Computed values

crystal & method & remark & lg(k$_{upper}$ / s⁻¹) at 300 °C, 100 Pa of N$_{2}$ \\
\hline
the gas-phase reaction CuI → Cu + I & a collision-limit estimate on CCSD(T)//PBE0-D3(BJ) with Lindemann falloff & not checked against measurements; the program warned about an electronic state & -17.8 \\